DFT results

(11-20)-oriented strontium titanate surface (R-3), 5.4 Å thick film; rigid-ion Morse (force field); surface energy: 0.95 J/m²
PtCu6 (R-3m), (10-11) surface, 3.5 Å film; DFT-PBEsol; surface energy: 1.77 J/m²
Pt (Fm-3m), (110) surface, 9.7 Å film; r²SCAN+SOC; surface energy: 2.08 J/m² [observed: Pt (Fm-3m): mean surface energy = 2.28 J/m² (solid at melting point)]
(110)-oriented ZrMoO4 surface (I41/amd), 8.8 Å thick film; TM (remark: doubtful: it includes the strain energy of another functional's geometry); surface energy: 1.69 J/m²
(001)-oriented Ru5Pt4 surface (I4/mmm), 3.8 Å thick film; DFT-HSE06 (remark: doubtful: it includes the strain energy of another functional's geometry); surface energy: 2.69 J/m²
SrAu3Si2 (C2/m), (100) surface, 7.3 Å film; DFT-r2SCAN; surface energy: 0.80 J/m²
(100)-oriented Tl2MnSnTe4 surface (I-42m), 12.6 Å thick film; DFT-PBEsol (remark: not the ground state); surface energy: 0.20 J/m²
(11-20)-oriented ordered Cs0.5Rb0.5ZnP surface (P-3m1), 10.2 Å thick film; r²SCAN+D3(BJ)-ATM; surface energy: 0.51 J/m²
(11-20)-oriented LaAu2ZnGa2 surface (P-3m1), 4.4 Å thick film; DFT-PBEsol; surface energy: 1.02 J/m²
(010)-oriented LiCNS surface (Pnma), 5.4 Å thick film; DFT-PBEsol; surface energy: 0.15 J/m²
(0001)-oriented D024 ZrPd3 surface (P63/mmc), 16.1 Å thick film; EAM (force field); surface energy: 1.58 J/m²
(10-10)-oriented Zr3Ir2PdAl3 surface (P-62m), 6.2 Å thick film; DFT-HSE06 (remark: doubtful: it includes the strain energy of another functional's geometry); surface energy: 2.29 J/m²
(010)-oriented TaNbMoP3 surface (Cm), 6.5 Å thick film; DFT-PBEsol; surface energy: 2.67 J/m²
(101)-oriented TaRh surface (P4/mmm), 9.1 Å thick film; DFT-PBEsol (remark: doubtful: the cells may differ in a second way, such as a distortion that only some of them made, so their differences needn't come from the stated change); surface energy: 2.62 J/m²
Zr2PdGe2 (P4/mbm), (100) surface, 9.9 Å film; DFT-PBEsol; surface energy: 1.99 J/m²
ScGaAl (Pnma), (010) surface, 8.1 Å film; DFT-PBEsol; surface energy: 1.52 J/m²